First-principles data

[LDA] TiMoS4 [P-6m2] (remark: doubtful): electronic DOS in a window of about ±0.4 eV centered on the Fermi energy = 0.239 states/eV per atom
[vdW-DF] HfZrS3Te [P3m1] (remark: doubtful): electronic DOS in a window of about ±0.4 eV centered on the Fermi energy = 0.158 states/eV per atom